DFT results

SevenNet-0 (machine-learned potential) gives TiNbCu2 in P-6m2, no. 187 (remark: doubtful: the cell is unstable against strain in DFT) an elastic constant C11 of 105.3 GPa, an elastic constant C12 of 133.3 GPa, an elastic constant C13 of 126.1 GPa, an elastic constant C33 of 225.9 GPa and an elastic constant C44 of 35.04 GPa.